Simulation summary

Calculations on Sc2AgGeN4 (P-6m2) with r2SCAN meta-GGA (remark: doubtful) yield a density of states within about 0.2 eV of the Fermi level of 0.173 states/eV per atom.
With rev-vdW-DF2, we obtain for Cu2SeBr2 (Pmmm) (at p = 2 GPa) a density of states within about 0.2 eV of the Fermi level of 0.797 states/eV per atom.
Calculations on Heusler MnCo2Si (Fm-3m) with PW91 yield a density of states within about 0.2 eV of the Fermi level of 0.309 states/eV per atom, a mean Fermi velocity of 5.075 10⁵ m/s, a spin polarisation near the Fermi level of 99.86 % and a largest spin moment on one atom of 3.280 μB. Experimentally, it has an ordered moment of 3.6 μB (L21, for Mn).
With DFT (PBE), we obtain for Zr2MoN3 (P-3m1) a density of states within about 0.2 eV of the Fermi level of 0.494 states/eV per atom.
With r2SCAN+rVV10, we obtain for TaSi (Cmmm) a density of states within about 0.2 eV of the Fermi level of 0.385 states/eV per atom and a mean Fermi velocity of 8.864 10⁵ m/s.
Calculations on TaNbW2 (P2/m) with r2SCAN+SOC yield a density of states within about 0.2 eV of the Fermi level of 0.686 states/eV per atom and a mean Fermi velocity of 5.690 10⁵ m/s.
Calculations on SbNiS3 (C2/m) with DFT-LDA yield a density of states within about 0.2 eV of the Fermi level of 0.549 states/eV per atom.
Calculations on an isolated sheet of ReTe2 with AM05 yield a density of states within about 0.2 eV of the Fermi level of 0.793 states/eV per atom.
Calculations on hcp Rh with DFT (PBEsol) yield a density of states within about 0.2 eV of the Fermi level of 1.589 states/eV per atom.
Calculations on Sr2ZrNbO6 (P4/mmm) with AM05 yield a density of states within about 0.2 eV of the Fermi level of 0.196 states/eV per atom.
With DFT (PBE), we obtain for Al2MnCo (P4/mmm) a density of states within about 0.2 eV of the Fermi level of 0.434 states/eV per atom, a mean Fermi velocity of 4.005 10⁵ m/s, a spin polarisation near the Fermi level of -6.77 % and a largest spin moment on one atom of 2.266 μB.
Calculations on InAs (P4/nmm) with DFT-LDA (remark: doubtful) yield a density of states within about 0.2 eV of the Fermi level of 0.195 states/eV per atom and a mean Fermi velocity of 4.986 10⁵ m/s.
With r2SCAN meta-GGA, we obtain for ZrNbO4 (P4/mmm) (under +1.12% shear between [110] and [001]) a density of states within about 0.2 eV of the Fermi level of 0.736 states/eV per atom.
Calculations on HfTiSi2 (Cmmm) with DFT (PBEsol) (remark: doubtful) yield a density of states within about 0.2 eV of the Fermi level of 0.459 states/eV per atom.
Calculations on Pb2TiNbO6 (P4/mmm) with DFT-LDA yield a density of states within about 0.2 eV of the Fermi level of 0.245 states/eV per atom.
With TPSS, we obtain for WGeSi (I4mm) (-3% equibiaxial strain in (001), other strain components zero) a density of states within about 0.2 eV of the Fermi level of 0.150 states/eV per atom and a mean Fermi velocity of 5.527 10⁵ m/s.
Calculations on η-AuSn4 (Ccce) (-2.25% biaxial strain in the (001) plane) with DFT (PBE) yield a density of states within about 0.2 eV of the Fermi level of 0.443 states/eV per atom and a mean in-plane stress, positive in tension of -1.839 GPa.
With DFT (PBE), we obtain for Cd2LaTaN4 (I-4m2) (at p = 6 GPa) a density of states within about 0.2 eV of the Fermi level of 0.061 states/eV per atom.
Calculations on BiSc2InN4 (P4/mmm) (+2% biaxial strain in the (001) plane) with DFT-LDA yield a density of states within about 0.2 eV of the Fermi level of 0.125 states/eV per atom.
With r2SCAN meta-GGA, we obtain for BaPd2Sb2 (P4/mmm) (+2% biaxial strain parallel to (001)) a density of states within about 0.2 eV of the Fermi level of 0.333 states/eV per atom, an energy relative to the unstrained cell of 6.898 meV/atom and a mean in-plane stress, positive in tension of 2.269 GPa.
Calculations on CrWN2 (P-6m2) (-1.5% equibiaxial strain in (0001), other strain components zero) with revPBE yield a density of states within about 0.2 eV of the Fermi level of 0.728 states/eV per atom, a mean Fermi velocity of 3.376 10⁵ m/s, a spin polarisation near the Fermi level of 25.92 % and a largest spin moment on one atom of 0.683 μB.
With DFT (PBE), we obtain for ordered Sn0.75Ge0.25 (C2/m) (+0.75% [100] uniaxial strain) a density of states within about 0.2 eV of the Fermi level of 0.445 states/eV per atom.
With LDA (VWN), we obtain for HfWCN (R3m) a density of states within about 0.2 eV of the Fermi level of 0.318 states/eV per atom and a mean Fermi velocity of 6.284 10⁵ m/s.
With DFT (PBEsol), we obtain for Ti2SnCN2 (P3m1) a density of states within about 0.2 eV of the Fermi level of 0.243 states/eV per atom.